HSE06-D3(BJ)//r2SCAN+rVV10 predicts that the reaction O-H* + O-Zn(OH)* → (O)2Zn* + H2O (condensation; following O-H* + ZnMe2 → O-ZnMe* + CH4 and then O-ZnMe* + H2O → O-Zn(OH)* + CH4; the grafted Zn is bonded to one O and one OH of the surface) on hydroxylated wurtzite ZnO(0001) with 5.6×10¹⁴ cm⁻² bridging OH groups (lateral cell area of 1.08 nm²) (remark: not checked against measurements; the polar slab has an unscreened field) has a ΔE_r at the best site identified, products at infinite separation of 1.89 eV.
HSE06-D3(BJ)//r2SCAN+rVV10 gives the etch step (*O)3SiF + CH3F(g) → (*O)2SiF2 + *OCH3 (CH3F breaking the Si-O back bond) on a-SiO2 surface at a coverage of 4.1 F nm⁻² (at the Si atom initially bonded to one F (1.56 Å) and three O (1.61, 1.62, 1.64 Å), 1.61 Å bond cleaved, 1.45 nm² surface cell) (remark: not checked against measurements; one patch of a glass that a learned potential made; one site of one small amorphous model; other bonds change too; the surface is metastable, as it has a lower form) a ΔE_rxn from isolated reactants to product of 0.73 eV.
HSE06-D3(BJ)//r2SCAN+rVV10 gives the ligand transfer O* + SF4 → O-SF3* + F*, which hands F to a top Co atom (originally bonded to 5 O) on clean CoO(100) (A = 1.42 nm² per surface cell) (remark: not checked against measurements; includes a rearrangement of the surface; other bonds change too) a ΔE (separated reactants → product, best site) of -1.18 eV.
r2SCAN+rVV10//rev-vdW-DF2 predicts that the elementary step SiH2Cl2* → SiH2Cl* + Cl* on NiSi(111) (Ni/Si termination, PF3 precoverage 2.6 nm⁻²) (lateral cell area: 1.16 nm²) (remark: not checked against measurements) has a ΔE_rxn (species adsorbed separately) of -1.64 eV.
RPBE//rev-vdW-DF2 predicts that the reaction SiBr2I2* → SiBr2I* + I* on Si-terminated ZrSi2(021) (axes c < a < b) (remark: not checked against measurements) has a ΔE_rxn (species adsorbed separately) of -1.19 eV.
optB88-vdW//rev-vdW-DF2 gives the reaction Ir(acac)3* → Ir(acac)2* + acac* on Ir(100) (acac: acetylacetonate) (remark: this method puts whole depositions too far uphill) a ΔE_rxn (species adsorbed separately) of -2.05 eV.
optB88-vdW//rev-vdW-DF2 gives the step Si2H6* → SiH3SiH2* + H* on Cp-precovered CoSi(100) (Co/Si termination, 1.9 Cp nm⁻²) (lateral cell area: 1.56 nm²) (remark: not checked against measurements; it may split as it lands) a ΔE_rxn (species adsorbed separately) of -0.38 eV.
rev-vdW-DF2//r2SCAN+rVV10 gives the etch step (*Si)(*SiH)2Si• + Cl2(g) → (*Si)(*SiH)2SiCl + Cl(g) (the dangling bond taking Cl from Cl2) on hydrogen-terminated silicon (110) with one Si-H bond per top-layer atom (1.25 nm² slab model) (remark: not checked against measurements; other bonds change too; without the halogen atom's spin-orbit coupling) an overall reaction energy (isolated reactants to isolated products) of -1.43 eV and an E(adsorbed products) − E(separated reactants) of -3.18 eV.